PBEsol predicts that LaIrSi-type PtBaAs has an energy of formation of -0.98 eV/atom.
SCAN gives the Hf-Ti compound Hf₂Ti₇ (Amm2) a density of states within about 0.2 eV of the Fermi level of 0.816 states/eV per atom.
WC gives the Au-Cu-Sn compound AuCuSn₂ (P3̄m1) a density of states within about 0.4 eV of the Fermi level of 0.328 states/eV per atom.
SCAN predicts that the strontium aluminum silicide SrAl₂Si₂ (P3̄m1) has a density of states within about 0.2 eV of the Fermi level of 0.090 states/eV per atom.
PBEsol predicts that the titanium molybdenum nitride Ti₄MoN₅ (C2/m) (-2% biaxial strain parallel to (001)) has a lattice constant a of 9.726 Å, a lattice constant b of 2.908 Å, a lattice constant c of 7.445 Å, a density of 6.485 g/cm³, a mean distance to the nearest neighbour of 2.063 Å and a shortest distance from Ti to its first shell of neighbours of 2.042 Å.
PBE predicts that the Ni-Cu-Sn compound Ni₃Cu₃Sn₂ (Pmm2) (pressurized to 2 GPa) has a density of states within about 0.2 eV of the Fermi level of 0.530 states/eV per atom.
PET-OMAD-S (machine-learned potential) gives Al₃AsSb₂ (P3m1) an energy of formation of -0.19 eV/atom.
PBE predicts that rocksalt PbTe (Fm3̄m) (uniaxially strained by -1% along [001]) has a lowest optical phonon at the zone centre (negative if imaginary) of 23.57 cm⁻¹.
LDA gives the Mn-Co-Pt-Ni compound MnCoPt₃Ni₃ (P4̄m2) (-0.75% biaxial strain parallel to (001)) a net moment of 0.01 μB/atom.
revPBE gives rhombohedral TiBaO₃ (pressurized to 4 GPa) an enthalpy relative to the Pm-3m structure of -9.83 meV/atom.
LDA gives the lead selenide PbSe (Cmcm) a theoretical band gap of 0.63 eV. Experimentally, PbSe (phase not stated) has a band gap of 0.26 eV (300 K, thermal band gap).
r2SCAN gives perovskite MgKH₃ (-0.75% biaxial strain parallel to (001)) a lowest optical phonon at the zone centre (negative if imaginary) of 196.1 cm⁻¹.